First-principles data

According to r²SCAN, a neutral Ca vacancy defect (13-fold site) in Mg<sub>4</sub>Ca<sub>3</sub>Ge<sub>4</sub> in C2/m, no. 12 (33-atom cell) has a DOS within ~0.4 eV of E<sub>F</sub> of 0.184 states/eV per atom.
According to HSE06, a neutral interstitial Ar atom in Ga<sub>2</sub>GeBi in I-42d, no. 122 (32-atom cell) has a DOS within ~0.4 eV of E<sub>F</sub> of 0.277 states/eV per atom.
According to LDA, a Ga atom occupying a Ge lattice site (4-fold site) in Zn<sub>4</sub>CuCa<sub>2</sub>Ge<sub>3</sub> in C222, no. 21 (1 in 9) has a DOS within ~0.4 eV of E<sub>F</sub> of 0.281 states/eV per atom.
According to r²SCAN, B1 hafnium nitride has a DOS within ~0.4 eV of E<sub>F</sub> of 0.301 states/eV per atom.
According to HSE06, Pt<sub>8</sub>Ba<sub>4</sub>AsP<sub>3</sub> in C222, no. 21 has a DOS within ~0.4 eV of E<sub>F</sub> of 0.268 states/eV per atom and an energy of mixing ΔE<sub>mix</sub> (reference states: BaPt<sub>2</sub>P and BaPt<sub>2</sub>As, both in space group I41/amd) of -2.978 meV per atom.
At the GGA-PBEsol level, a Sr atom occupying a Np lattice site in NpH<sub>3</sub> (neptunium trihydride) in P-3m1, no. 164 (1 in 12) shows a DOS within ~0.4 eV of E<sub>F</sub> of 1.011 states/eV per atom, a spin polarization P close to the Fermi level of 9.31 %, a net magnetic moment of the simulation cell (spin only) of 4.325 Bohr magnetons and a maximum local spin moment of 2.802 Bohr magnetons.
According to optB88-vdW, In substituting for Y in AlB2-type YB2 in P6/mmm (1 in 8) has a DOS within ~0.4 eV of E<sub>F</sub> of 0.309 states/eV per atom.
At the GGA-PBEsol level, Bi<sub>2</sub>AgCu<sub>3</sub>O<sub>8</sub> in P-1, no. 2 shows a DOS within ~0.4 eV of E<sub>F</sub> of 0.461 states/eV per atom, a spin polarization P close to the Fermi level of 5.43 %, a maximum local spin moment of 0.145 Bohr magnetons and an energy of mixing ΔE<sub>mix</sub> (reference states: Cu<sub>2</sub>BiO<sub>4</sub> and Ag<sub>2</sub>BiO<sub>4</sub>, both in space group I41/a) of 4.998 meV per atom.